1. ZnS (P3121): PBE calculated density 4.857 g cm⁻³, mean nearest-neighbour (NN) spacing 2.505 Å, unit-cell edge length a 3.611 Å, c-axis length 8.849 Å, avg. NN distance at the Zn site (6 neighbors) 2.554 Å [experimental value: ZnS (phase not stated): density = 4.09 g/cm³ (Irtran 2)]
2. C15 TaV2 (Fd-3m), (001) in-plane biaxial strain of -1.5%: PBEsol calculated density 10.86 g cm⁻³, mean nearest-neighbour (NN) spacing 2.598 Å, shortest Ta nearest-neighbour distance 2.887 Å, largest Ta–ligand distance in the first coordination shell 3.041 Å, εzz (z normal to the (001) plane) 1.910 %
3. SrCdP (P-6m2): PBE calculated density 4.915 g cm⁻³, mean nearest-neighbour (NN) spacing 2.865 Å, unit-cell edge length a 4.478 Å, c-axis length 4.494 Å, avg. NN distance at the Cd site (3 neighbors) 2.585 Å
4. HfNbSi2 (Pmmm): PBEsol calculated density 8.409 g cm⁻³, mean nearest-neighbour (NN) spacing 2.644 Å, unit-cell edge length a 3.675 Å, unit-cell parameter b 3.803 Å, c-axis length 4.628 Å, avg. NN distance at the Hf site (12 neighbors) 2.865 Å
5. VFe2 (P-3m1): PBEsol calculated density 8.161 g cm⁻³, mean nearest-neighbour (NN) spacing 2.430 Å, unit-cell edge length a 2.487 Å, c-axis length 6.178 Å, avg. NN distance at the Fe site (12 neighbors) 2.485 Å
6. Ba2AlNbSe6 (P4/mmm): PBE calculated density 5.377 g cm⁻³, mean nearest-neighbour (NN) spacing 2.741 Å, unit-cell edge length a 5.117 Å, c-axis length 10.24 Å, avg. NN distance at the Nb site (6 neighbors) 2.557 Å
7. CsCl-type RhAl: PBEsol calculated density 8.213 g cm⁻³, mean nearest-neighbour (NN) spacing 2.574 Å, unit-cell edge length a 2.972 Å, avg. NN distance at the Rh site (8 neighbors) 2.574 Å [experimental value: density = 8.1 g/cm³ (X-ray), a = 2.99 Å (CsCl type)]
8. Mg2Cd (Fm-3m): PBEsol calculated density 3.605 g cm⁻³, unit-cell edge length a 6.669 Å
9. PbSi2N4 (P21/m): PBEsol calculated density 5.847 g cm⁻³, mean nearest-neighbour (NN) spacing 1.783 Å, unit-cell edge length a 8.087 Å, unit-cell parameter b 3.084 Å, c-axis length 8.308 Å, cell angle beta (conventional cell) 118.9 deg
10. SbAsNb2O8 (P1): PBEsol calculated density 5.456 g cm⁻³, mean nearest-neighbour (NN) spacing 1.901 Å, unit-cell edge length a 5.166 Å, unit-cell parameter b 5.501 Å, c-axis length 5.528 Å, avg. NN distance at the Nb site (6 neighbors) 2.008 Å
11. HgZnS2 (R3m): PBE calculated density 5.859 g cm⁻³, mean nearest-neighbour (NN) spacing 2.416 Å, unit-cell edge length a 4.026 Å, c-axis length 20.00 Å, avg. NN distance at the S site (4 neighbors) 2.482 Å
12. CaF2-type NiSi2: PBEsol calculated density 4.877 g cm⁻³, mean nearest-neighbour (NN) spacing 2.333 Å, unit-cell edge length a 5.388 Å, avg. NN distance at the Ni site (8 neighbors) 2.333 Å [experimental value: density = 4.83 g/cm³, a = 5.395 Å (fluorite)]
13. Al5P2As3 (R3m): PBE calculated density 3.121 g cm⁻³, mean nearest-neighbour (NN) spacing 2.422 Å, unit-cell edge length a 3.988 Å, c-axis length 48.85 Å, avg. NN distance at the Al site (4 neighbors) 2.443 Å
14. CoAuSn8 (C222): PBEsol calculated density 8.643 g cm⁻³, mean nearest-neighbour (NN) spacing 2.686 Å, avg. NN distance at the Co site (8 neighbors) 2.668 Å
15. Nb3TaCo12 (P4/mmm): PBE calculated density 10.12 g cm⁻³, mean nearest-neighbour (NN) spacing 2.566 Å, unit-cell edge length a 7.263 Å, c-axis length 3.629 Å, avg. NN distance at the Ta site (12 neighbors) 2.569 Å
16. NaScSe2 (I41/amd): PBE calculated density 4.087 g cm⁻³, mean nearest-neighbour (NN) spacing 2.712 Å, unit-cell edge length a 5.621 Å, c-axis length 11.62 Å, avg. NN distance at the Na site (4 neighbors) 2.820 Å
17. W (Fm-3m): PBEsol calculated density 19.12 g cm⁻³, mean nearest-neighbour (NN) spacing 2.826 Å, unit-cell edge length a 3.997 Å, avg. NN distance at the W site (12 neighbors) 2.826 Å [experimental value: W (Im-3m): density = 19.25 g/cm³ (near STP); W (γ (fcc, A1), Fm-3m): a = 4.13 Å (film, 298 K)]
18. InGaAl2Sb4 (Pm): PBE calculated density 4.756 g cm⁻³, mean nearest-neighbour (NN) spacing 2.715 Å, unit-cell edge length a 7.745 Å, unit-cell parameter b 4.477 Å, c-axis length 7.750 Å, cell angle beta (conventional cell) 109.5 deg
19. InBNP (R3m): PBEsol calculated density 5.155 g cm⁻³, mean nearest-neighbour (NN) spacing 1.810 Å, unit-cell edge length a 3.359 Å, c-axis length 16.87 Å, avg. NN distance at the P site (3 neighbors) 2.060 Å
20. IrPd2NiSi2 (P3m1): PBEsol calculated density 10.45 g cm⁻³, mean nearest-neighbour (NN) spacing 2.389 Å, unit-cell edge length a 3.966 Å, c-axis length 6.068 Å, avg. NN distance at the Ir site (11 neighbors) 2.708 Å
21. ZnPb2O3 (P4/nmm): rev-vdW-DF2 calculated density 7.718 g cm⁻³, mean nearest-neighbour (NN) spacing 2.234 Å, unit-cell edge length a 4.018 Å, c-axis length 14.06 Å, avg. NN distance at the Pb site (4 neighbors) 2.338 Å
22. Ca2ZrVO6 (P4/mmm): PBEsol calculated density 4.293 g cm⁻³, mean nearest-neighbour (NN) spacing 2.073 Å, unit-cell edge length a 3.967 Å, c-axis length 7.825 Å, avg. NN distance at the Zr site (6 neighbors) 2.015 Å
23. Pb2ZrTiO6 (Pmm2), Pm starting geometry: PBEsol calculated density 7.937 g cm⁻³, mean nearest-neighbour (NN) spacing 2.033 Å, unit-cell edge length a 4.007 Å, unit-cell parameter b 7.933 Å, c-axis length 4.274 Å, shortest Pb nearest-neighbor distance 2.469 Å
24. CdPtF6 (R-3): PBE calculated density 5.816 g cm⁻³, mean nearest-neighbour (NN) spacing 2.004 Å, unit-cell edge length a 5.329 Å, c-axis length 14.68 Å, avg. NN distance at the Cd site (6 neighbors) 2.269 Å [experimental value: density = 6.28 g/cm³ (LiSbF6 type, powder), a = 5.12, c = 14.62 Å (LiSbF6 type, powder)]
25. CaCeCoO4 (Aem2): LDA calculated density 6.372 g cm⁻³, mean nearest-neighbour (NN) spacing 1.989 Å, unit-cell edge length a 5.345 Å, unit-cell parameter b 5.176 Å, c-axis length 11.42 Å, avg. NN distance at the Co site (4 neighbors) 1.867 Å
26. PbVGe2 (R3m): PBE (remark: not the ground state) calculated density 7.625 g cm⁻³, mean nearest-neighbour (NN) spacing 2.680 Å, unit-cell edge length a 3.711 Å, c-axis length 22.09 Å, avg. NN distance at the V site (4 neighbors) 2.636 Å
27. Ge (Ia-3), (110) in-plane biaxial strain of +1.5%: r2SCAN calculated density 5.586 g cm⁻³, mean nearest-neighbour (NN) spacing 2.438 Å, shortest Ge nearest-neighbour distance 2.438 Å, largest Ge–ligand distance in the first coordination shell 2.539 Å, εzz (z normal to the (110) plane) -0.747 % [experimental value: Ge (δ, cubic, Ia-3): density = 5846 kg/m³ (metastable, decompressed from high pressure)]
28. SnGe5Se6 (Pm): PBEsol calculated density 5.792 g cm⁻³, mean nearest-neighbour (NN) spacing 2.666 Å, unit-cell edge length a 4.036 Å, unit-cell parameter b 11.93 Å, c-axis length 5.693 Å, cell angle beta (conventional cell) 91.89 deg
29. Cd3SSeTe (P3m1): r2SCAN calculated density 6.693 g cm⁻³, mean nearest-neighbour (NN) spacing 2.842 Å, unit-cell edge length a 4.052 Å, c-axis length 10.05 Å, avg. NN distance at the Cd site (6 neighbors) 2.880 Å
30. SnSi3O8 (C2): PBE calculated density 2.820 g cm⁻³, mean nearest-neighbour (NN) spacing 1.666 Å, unit-cell edge length a 7.312 Å, unit-cell parameter b 7.274 Å, c-axis length 7.329 Å, cell angle beta (conventional cell) 90.38 deg
31. SiO2 (I41/amd): PBEsol calculated density 3.853 g cm⁻³, mean nearest-neighbour (NN) spacing 1.762 Å, unit-cell edge length a 3.501 Å, c-axis length 8.449 Å, shortest Si nearest-neighbor distance 1.762 Å [experimental value: SiO2 (amorphous, fused quartz): density = 2200 kg/m³ (298 K)]
32. CdHg3Se2Te2 (Pm): PBEsol calculated density 7.402 g cm⁻³, mean nearest-neighbour (NN) spacing 2.696 Å, unit-cell edge length a 7.738 Å, unit-cell parameter b 4.477 Å, c-axis length 7.741 Å, cell angle beta (conventional cell) 109.4 deg